Ti3Sb (111) [#221] (9.5 Å slab) was studied in rMS-RPBEl, where its work function equals 4.0 eV.
Within PBEsol, Ru3MoSi2 (101) [#123] (11.0 Å slab) is found to have a work function of 4.4 eV.
Within LDA, a 2D sheet of Nb2Se [#129] (3 ML) is found to have a work function of 4.2 eV.
Ga4CoCa (001) [#51] (13.5 Å slab) was studied in r2SCAN, where its work function equals 3.1 eV.
A (101) slab of Au2SiTe4 (approximately 10 Å thick, indexed in the unit cell of the ordered structure) was studied in PBEsol, where its work function equals 4.9 eV.
In6Ir4Sr (001) [#121] (10.0 Å slab) was studied in r2SCAN, where its work function equals 4.2 eV.
The (101) surface of Ba4AgIn [P4/mmm] (7.9 Å film) was studied in HSE06, where its work function equals 2.4 eV.
AlPt2CaSi (100) [#129] (16.5 Å slab) was studied in PBEsol, where its work function equals 3.9 eV.
Within HISS, a 2D sheet of Si2Te3 (silicon sesquitelluride) is found to have a work function of 5.1 eV.
The (10-10) surface of TiTa2Mo6 [P-31m] (13.3 Å film) was studied in r2SCAN, where its work function equals 4.6 eV.
Ru3TaSi2 (101) [#123] (11.1 Å slab) was studied in HSE06, where its work function equals 4.2 eV.
Within PBEsol, the (110) surface of BaVS3 [C2221] (22.9 Å film) is found to have a work function of 3.5 eV.
A sheet of W2N3 was studied in HSE06, where its work function equals 7.4 eV.
Within PBEsol+SOC, Ta substituting for Ce in a sheet of CeH2P2O6 (1 in 4) is found to have a work function of 4.7 eV.
Within LDA, the (110) surface of Ti3CN2 [Cmcm] (8.0 Å film) is found to have a work function of 3.9 eV.
A (110) slab of GaGe2Bi (with a thickness of about 8 Å) was studied in PBEsol, where its work function equals 4.3 eV.